First-principles data

| Crystal | Symmetry | Case | Method | Remark | Result |
|---|---|---|---|---|---|
| SiAsS | P-1 | - | HSE | - | calculated energy gap 2.02 eV |
| Nd2Fe15Co2 | R-3m | u: 7.1, double counting: fixed, bands: r2scan, kelvin: 600 | r2SCAN+DMFT at 600 K with U = 7.1 eV and a fixed double counting | 4f levels left out | magnetic-ion contribution to the states at the poorer edge of the DMFT gap (0 if there is no gap or a wide band sets it) 0.00 % |
| GeAsSe | #52 | - | r2SCAN+rVV10 | - | formation enthalpy -0.20 eV per atom |
| double perovskite LiLa2SbO6 | - | - | HSE | - | magnetization M 0.00 μB per atom |
| MgCoO2 | #123 | - | r2SCAN+U | - | calculated smallest direct gap 3.24 eV |
| Cr3GeC | #63 | (130) surface plane | r²SCAN | - | workfunction 4.62 eV |
| NaBaPS4 | #11 | - | the RPA on formation and cohesion (on r2SCAN's orbitals) | - | cohesive energy E_coh from ACFDT-RPA 3.76 eV per atom; ACFDT-RPA formation energy -1.32 eV per atom |
| C4H2ON3ClF6 | #2 | - | G0W0@r2SCAN | - | calculated Eg^dir (G0W0+SOC) 6.49 eV; calculated offset of the smallest direct gap above the band gap in G0W0 with SOC 0.00 eV |
| W2Mn3Si | #194 | (11-20) surface plane | r²SCAN | - | surface energy γ 2.44 J m-2 |
| Th3Mg2Zn9 | Immm | - | r²SCAN | - | average volume per atom 19.5 Å3/atom |
| C6H5N3 | P21/m | - | diffusion Monte Carlo on cohesion (with LDA's fixed nodes) | - | DMC cohesive energy 5.01 eV per atom |
| Nb3GaC2 | P63/mmc | - | r²SCAN | - | shear modulus μ 140 GPa; E-modulus 346 GPa |